Calculated properties

Crystal; Space group; Case; Method; Remark; Result
ScTi2VO6; R3; neutral Ti interstitial, 40-atom cell; r2SCAN; doubtful: the cells may be in different spin or electronic states, so their differences needn't come from the stated change; "spin polarization P close to the Fermi level -66.22 %; total spin magnetic moment of the cell 4.003 Bohr magnetons"
K4InBr5; I4/m; -; MACE-MPA-0 (machine-learned potential); -; "G_Hill 6.52 GPa; E_Hill 17.07 GPa; elastic tensor component C11 27.85 GPa; elastic tensor component C12 9.65 GPa; elastic tensor component C13 6.93 GPa; elastic tensor component C33 31.63 GPa"
Ra2TeF2; I4/mmm, no. 139; (101) surface, 8.5 Å thick film; HSE06; -; electron affinity 0.83 eV
Cu2InBi2Se2O4; I4/mmm, no. 139; W_{Bi}, 1 out of 8; HSE06; -; DOS near E_F (about ±0.4 eV) 0.112 states/eV per atom